hexagonal Zr3Ti3SiAs2 (space group No. 189) by r²SCAN → electric field gradient (EFG) Vzz at zirconium nuclei -6.96 ×10²¹ V/m², electric field gradient asymmetry η at the zirconium nucleus 0.12, absolute value of the nuclear quadrupole coupling constant of zirconium 29.6 MHz, position of the highest-frequency peak in the zirconium NQR spectrum 8.86 MHz, electric field gradient (EFG) Vzz at titanium nuclei 0.59 ×10²¹ V/m², electric field gradient asymmetry η at the titanium nucleus 0.63
monoclinic CsMnMo2O8 (space group No. 12) by r²SCAN+U → nearest-neighbour bond length d(Mo–O) 1.73 Å, nearest-neighbour bond length d(Mn–O) 1.92 Å, nearest-neighbour bond length d(Cs–O) 3.19 Å
C15H14Cl2CuN6O2 (space group P-1) by r²SCAN+rVV10 → B0 15 GPa
V2O3F (space group Amm2) by r²SCAN+U → hull distance 3 meV atom⁻¹, density 4.44 g/cc; vs expt.: V2O3F (rutile, P42/mnm): density = 4.57 g/cm³ (X-ray density, X-ray cell)
tetragonal Ti2RhCu (space group No. 139) by r²SCAN → reflectance (λ = 450 nm) 41 %, reflectance (λ = 550 nm) 44 %, reflectance (λ = 633 nm) 52 %, reflectance (λ = 650 nm) 54 %
Ba3EuTa2O9 (space group P-3m1) by HSE06 → calculated minimum direct energy gap 0.83 eV
Ti3Ru (space group Immm) by r²SCAN → N_3d(EF) of Ti in states/(eV·Ti atom) 1.11, N_4d(EF) of Ru in states/(eV·Ru atom) 0.19
tetragonal Cs2US4 (space group No. 139) by r²SCAN+rVV10 shifted to the HSE06 gap → ordinary refractive index at 589 nm 1.51, refractive index along the c axis at 589 nm 3.02
orthorhombic Ba2CdTe3 (space group No. 62) by r²SCAN+rVV10 → energy spacing of the two uppermost valence bands 0.00 eV
cubic SrAu3Sc4O12 (space group No. 204) by r²SCAN → absorption cross section per unit volume of a small sphere in water from 400 to 700 nm 2.4 μm²/μm³, absorption cross section per unit volume of a small sphere in water from 700 to 1350 nm 2.3 μm²/μm³
Sc5MgAu6 (space group Immm) by r²SCAN → reflectance (λ = 450 nm) 30 %, reflectance (λ = 550 nm) 38 %, reflectance (λ = 633 nm) 52 %, reflectance (λ = 650 nm) 55 %
tetragonal ScZr4Zn (space group No. 123) by r²SCAN → elastic stiffness constant C11 139 GPa, elastic stiffness constant C12 43.3 GPa, elastic stiffness constant C13 75.9 GPa, elastic stiffness constant C33 105 GPa, elastic stiffness constant C44 53.1 GPa, elastic stiffness constant C66 34.7 GPa
tetragonal NaTl2Ni2F7 (space group No. 139) by r²SCAN+U shifted to the HSE06 gap → refractive index n (λ → ∞) 1.75, electronic part of the relative permittivity (εel) 3.08, real part of the complex refractive index at 589 nm 1.79, long-wavelength refractive-index anisotropy 0.019, 589 nm birefringence 0.022, Abbe number 29
cubic Ra2CaOsO6 (space group No. 225) by r²SCAN → real relative permittivity (n² − k²) at 633 nm 5.3, imaginary dielectric function ε2(633 nm) 0.52
rhombohedral NaGaTa(PO4)3 (space group No. 161) by r²SCAN → atomic volume 12.9 Å3/atom
orthorhombic ScFeZn (space group No. 74) by r²SCAN → plasma frequency 2.36 eV, rms Fermi velocity ⟨v_F²⟩^(1/2) 2.29 ×10⁵ m/s, electrical resistivity times electron MFP 22.2 ×10⁻¹⁶ Ω m², minimum plasma frequency 1.54 eV, highest plasma frequency ωp in any direction 3.12 eV, ρλ product along the best axis 13.6 ×10⁻¹⁶ Ω m²